Calculated properties

[r2SCAN] Ni2PtAl (space group P4/mmm, No. 123): η of the EFG at Ni = 0.07, EFG Vzz (Pt) = -17.7 ×10²¹ V/m², η of the EFG at Pt = 0.00
[GW (G₀W₀@r2SCAN)] stannite Cu2CdSiTe4: calculated bandgap = 1.4 eV
[r2SCAN] Ba5Os3O15Cl (space group P63cm), 189Os Mössbauer spectrum: Os quadrupole coupling constant = 45.50 mm/s, EFG Vzz (Os) = 63.9 ×10²¹ V/m², η of the EFG at Os = 0.02
[r2SCAN] NiPt3 (space group P-6m2, No. 187): D(EF) with spin-orbit interaction = 0.86 per eV per atom